Computed values

Boltzmann equation in PET-MAD, on a structure that the potential relaxed and DFT didn't gives Tl3LaCu2Te4 in C2/m (temperature: 300) a relative weight of the Wigner coherence term in κ_lat at 300 K (BTE with an ML interatomic potential) of 23 %, a proportion of heat-carrying phonon scattering due to 4-phonon interactions at 300 K (Peierls-Boltzmann equation, machine-learning force field) of 15 % and a mean free path above which phonons carry half of the heat at 300 K (Boltzmann transport, machine-learned potential) of 6.4 nm.
Boltzmann equation in PET-MAD, on a structure that the potential relaxed and DFT didn't gives scheelite LuVO4 (temperature: 300) a relative weight of the Wigner coherence term in κ_lat at 300 K (BTE with an ML interatomic potential) of 7 %, a proportion of heat-carrying phonon scattering due to 4-phonon interactions at 300 K (Peierls-Boltzmann equation, machine-learning force field) of 4 % and a mean free path above which phonons carry half of the heat at 300 K (Boltzmann transport, machine-learned potential) of 27.6 nm.